According to hybrid DFT (HSE06), W replacing Hf in HfZrO4 (Pc) (polar orthorhombic phase, Hf and Zr in alternate (001) planes, charge +1, spin 1/2, about C1 symmetry, nucleus: Hf with 7 O at 2.02 to 2.26 Å, 3.79 Å from the atom with the most spin) has a net spin on the atom (in its Voronoi cell) of 0.002 electrons and a net d spin on the atom (in its PAW sphere) of 0.002 electrons. At the r2SCAN on HSE06 geometries level, Ti on a lattice site in C (Fd-3m) (charge +1, spin 1/2, about C1 symmetry, nucleus: C with 4 C at 1.53 to 1.55 Å, 3.63 Å from the atom with the most spin) shows a net spin on the atom (in its Voronoi cell) of 0.012 electrons. At the r2SCAN on HSE06 geometries level, a Lu–Si defect pair (Lu(Hf)–Si(Hf)) in monoclinic HfO2 (charge 0, spin 1/2, about C1 symmetry, nucleus: Si with 5 O at 1.67 to 1.84 Å, part of the defect, 2.95 Å from the atom with the most spin) (remark: a lower, rearranged state exists) shows a net spin on the atom (in its Voronoi cell) of -0.005 electrons. At the r2SCAN on HSE06 geometries level, Mn replacing Ti in anatase (TiO2) (charge 0, spin 3/2, about D2d symmetry, nucleus: Ti with 6 O at 1.91 to 1.99 Å, 3.02 Å from the atom with the most spin, mean of 4 alike) shows a net spin on the atom (in its Voronoi cell) of 0.009 electrons. At the DD-PBE0 on HSE06 geometries level, Y replacing Si in zinc-blende SiGe (F-43m) (an ordered alloy, charge 0, spin 1/2, about Cs symmetry, nucleus: Y with 4 Ge at 2.73 to 2.82 Å and 1 Si at 3.33 Å, part of the defect, 2.82 Å from the atom with the most spin) (remark: sensitive to the k-mesh) shows a net spin on the atom (in its Voronoi cell) of 0.076 electrons. According to DD-PBE0 on HSE06 geometries, Co replacing La in hexagonal La2O3 (P-3m1) (charge 0, spin 2, about Cs symmetry, nucleus: La with 7 O at 2.33 to 2.76 Å, 3.34 Å from the atom with the most spin, mean of 2 alike) has a net spin on the atom (in its Voronoi cell) of 0.000 electrons. At the PBEsol on HSE06 geometries level, Cr replacing Si in sinoite (Si2N2O) (charge -1, spin 3/2, about C1 symmetry, nucleus: Si with 1 O at 1.63 Å and 3 N at 1.68 to 1.73 Å, 3.08 Å from the atom with the most spin) shows a net spin on the atom (in its Voronoi cell) of 0.010 electrons. According to DD-PBE0 on HSE06 geometries, a F–In defect pair (F(O)–In(Sn)) in rutile SnO2 (P4_2/mnm) (charge +1, spin 1/2, about Cs symmetry, nucleus: Sn with 5 O at 2.00 to 2.06 Å and 1 F at 2.17 Å, 3.91 Å from the atom with the most spin) has a net spin on the atom (in its Voronoi cell) of 0.000 electrons. At the r2SCAN on HSE06 geometries level, interstitial Pt in wurtzite GaN (P63mc) (charge +1, spin 1/2, about C1 symmetry, nucleus: Pt with 3 N at 1.95 to 2.45 Å and 5 Ga at 2.23 to 2.67 Å, part of the defect and with the most spin) shows a net spin on the atom (in its Voronoi cell) of 0.312 electrons. According to PBEsol on HSE06 geometries, B on C's site next to Cl on C's site in 4H-SiC (P63mc) (4H polytype, charge +1, spin 1/2, on the hexagonal site of C and the quasi-cubic site of C, about Cs symmetry, nucleus: Si with 4 C at 1.88 to 1.91 Å and 1 Si at 2.62 Å, 2.62 Å from the atom with the most spin, mean of 2 alike) has a net spin on the atom (in its Voronoi cell) of 0.049 electrons. At the r2SCAN on HSE06 geometries level, Cd on Ga's site next to O on P's site in zinc-blende GaP (F-43m) (charge -1, spin 1/2, about C3v symmetry, nucleus: Cd with 1 O at 2.43 Å and 3 P at 2.52 Å, part of the defect, 3.49 Å from the atom with the most spin) (remark: this charge is never the stable one; probably depends on the cell's size) shows a net spin on the atom (in its Voronoi cell) of 0.050 electrons. According to r2SCAN on HSE06 geometries, a Cl–Mg defect pair (Cl(O)–Mg(Zr)) in monoclinic ZrO2 (charge 0, spin 1/2, on the O site with 3 Zr at a mean 2.09 Å, about C1 symmetry, nucleus: O with 3 Zr at 2.06 to 2.17 Å, 2.56 Å from the atom with the most spin) (remark: this charge is never the stable one) has a net spin on the atom (in its Voronoi cell) of 0.101 electrons.